Task: estimate the r2SCAN with hybrid band edges result for the GaN/BaO interface (remark: a learned potential made the glass; this method failed a lab check: barrier for electrons).
Answer: electron injection barrier 0.654 eV

Task: estimate the r2SCAN with HSE06 band edges result for TaS2 on SiGe(001) (remark: this method failed its lab check).
Answer: n-type Schottky barrier 0.90 eV and p-type Schottky barrier 0.13 eV

Q: What does r2SCAN with HSE06 band edges give for a film of ZrNi2Si2 on AlN(000-1) (remark: this method failed its lab check)?
A: The n-type Schottky barrier is 2.26 eV and the p-type Schottky barrier is 3.35 eV.

Q: What does r2SCAN+rVV10 with HSE06 band edges give for an In(110) contact on c-BN(110) (remark: this method failed a lab check: a barrier's change between two metals on one substrate)?
A: The n-type Schottky barrier is 2.51 eV and the p-type Schottky barrier is 3.28 eV.